2H-WS<sub>2</sub>, Co<sub>i</sub> | DD-RSH-CAM (remark: a lower state may be missing; this method missed its lab check) | highest stable charge 2 e | lowest stable charge 0.00 e
zinc blende Ge<sub>0.5</sub>Si<sub>0.5</sub>, Au<sub>Si</sub> | DD-RSH-CAM | highest stable charge 1 e | lowest stable charge -1 e
sphalerite ZnSe, As<sub>Zn</sub> | DD-RSH-CAM (remark: a charge may not be stable) | highest stable charge 3 e
ferroelectric orthorhombic HfO<sub>2</sub>, Li<sub>Hf</sub> | hybrid DFT (HSE06) (remark: a further charge may be stable) | highest stable charge 1 e | lowest stable charge -3 e
rhombohedral Bi<sub>2</sub>Te<sub>3</sub>, F<sub>i</sub> | hybrid DFT (HSE06) (remark: a lower state may be missing; this method missed its lab check) | highest stable charge 1 e | lowest stable charge -1 e
ordered Hf<sub>0.5</sub>Zr<sub>0.5</sub>O<sub>2</sub> in No. 4, In<sub>Hf</sub>, alloy with an ordered atomic arrangement | r2SCAN with HSE06 band edges (remark: this method missed its lab check) | highest stable charge 1 e | lowest stable charge -1 e
cubic Y<sub>2</sub>O<sub>3</sub>, Pt<sub>Y</sub>, Wyckoff position 24d, coordinated by 6 O at an average distance of 2.28 Å | r2SCAN with HSE06 band edges (remark: the carriers may be the host's own; a charge may not be stable) | highest stable charge 3 e
CuAu-I Ga<sub>0.5</sub>Al<sub>0.5</sub>As, Na<sub>Ga</sub>, alloy with an ordered atomic arrangement | r2SCAN with HSE06 band edges | highest stable charge 0.00 e | lowest stable charge -2 e
Bi_Sn in free-standing monolayer 1T-SnSe<sub>2</sub> | hybrid DFT (HSE06) | highest stable charge 1 e | lowest stable charge -1 e
rutile TiO2 in P42/mnm, vanadium (V, which isn't a vacancy) on Ti's site | r2SCAN with HSE06 band edges (remark: this method missed its lab check) | highest stable charge 1 e | lowest stable charge -2 e
zircon (ZrSiO<sub>4</sub>), Sc<sub>Zr</sub> | hybrid DFT (HSE06) (remark: not checked against measurements) | highest stable charge 1 e | lowest stable charge -1 e
cubic SrTiO<sub>3</sub> in No. 221, Al<sub>i</sub> | hybrid DFT (HSE06) (remark: a further charge may be stable; a lower state may be missing; this method missed its lab check) | highest stable charge 3 e | lowest stable charge 0.00 e
YAG (Y<sub>3</sub>Al<sub>5</sub>O<sub>12</sub>), Zn<sub>Y</sub> | hybrid DFT (HSE06) (remark: a lower state may be missing; a further charge may be stable; not checked against measurements) | highest stable charge 2 e | lowest stable charge -1 e
ordered Sc<sub>0.125</sub>Al<sub>0.875</sub>N in No. 8, Re<sub>Sc</sub>, alloy with an ordered atomic arrangement | DD-RSH-CAM (remark: the carriers may be the host's own; a charge may not be stable) | highest stable charge 4 e
zinc-blende GaAs in F-43m, Zn on Ga's site | DD-RSH-CAM (remark: this method missed its lab check) | highest stable charge 0.00 e | lowest stable charge -1 e
an adatom of Br on free-standing monolayer h-BN | dielectric-dependent range-separated hybrid r2SCAN | highest stable charge 1 e | lowest stable charge -1 e
B3 AlAs, Sn<sub>As</sub> | hybrid DFT (HSE06) (remark: not checked against measurements) | highest stable charge 1 e | lowest stable charge -1 e
C in Fd-3m, Ce on C's site | hybrid DFT (HSE06) (remark: not checked against measurements) | highest stable charge 2 e | lowest stable charge -1 e
corundum-type Ga<sub>2</sub>O<sub>3</sub>, K<sub>i</sub> | DD-RSH-CAM (remark: a lower state may be missing; this method missed its lab check) | highest stable charge 1 e | lowest stable charge 0.00 e
wurtzite CdSe in P63mc, interstitial Cl | DD-RSH-CAM (remark: a lower state may be missing; a charge may not be stable; a further charge may be stable; the guest may have taken a host atom's site; this method missed its lab check) | highest stable charge 2 e
3C-SiC in No. 216, Cu<sub>C</sub> | r2SCAN with HSE06 band edges (remark: a further charge may be stable; this method missed its lab check) | highest stable charge 3 e
β-Si3N4 in P63/m, Ir on Si's site | hybrid DFT (HSE06) (remark: a further charge may be stable) | highest stable charge 1 e
3R-MoS2 in R3m, Ti on Mo's site | DD-RSH-CAM (remark: a further charge may be stable; this method missed its lab check) | highest stable charge 0.00 e | lowest stable charge -2 e
cubic Sc<sub>2</sub>O<sub>3</sub> in No. 206, Na<sub>i</sub> | r2SCAN with HSE06 band edges (remark: a lower state may be missing; the carriers may be the host's own; a further charge may be stable) | highest stable charge 1 e | lowest stable charge 0.00 e